crystal & system & functional & remark & Bader charge on the attacked Si atom [e] & net atomic charge of the leaving H from Bader analysis [e] & net Bader charge on the reacting molecule's O [e] & Bader charge q(H) of the transferred atom [e] \\
\hline
non-crystalline SiCN hydrogenated to 39 at.% H (cell formula Si$_{36}$N$_{22}$C$_{28}$H$_{54}$) & reaction Si-H + CH3OH → Si-OCH3 + H2 of one molecule with one Si-H bond, at one 1.5 Å bond picked for a low transition state, with the attacked Si bonded to 2 H, 1 N and 1 C, and the leaving H to 1 Si, at the transition state & r2SCAN+rVV10 & the glass is a bond-switching model & 2.87 & -0.57 & -1.29 & 0.52 \\